Computed values

the gas-phase reaction Ru(Me-amd)2 → Ru(Me-amd) + Me-amd (Me-amd: N,N'-dimethylacetamidinato) was studied in PBE0-D3(BJ), where its Ru-N bond length to the leaving ligand in the reactant equals 2.051 angstrom, its summed Wiberg-Mayer bond order to the departing ligand equals 0.99, its q_Bader(leaving ligand) in the reactant equals -0.48 e and its electronic dissociation energy to unrelaxed fragments equals 484 kJ/mol.
Within PBE0-D3(BJ), the gas-phase reaction Ru(guan)3 → Ru(guan)2 + guan (guan: N,N'-diisopropyl-2-dimethylamidoguanidinato) is found to have a Ru-N bond length to the leaving ligand in the reactant of 2.113 angstrom, a summed Wiberg-Mayer bond order to the departing ligand of 0.92, a q_Bader(leaving ligand) in the reactant of -0.47 e and an electronic dissociation energy to unrelaxed fragments of 466 kJ/mol.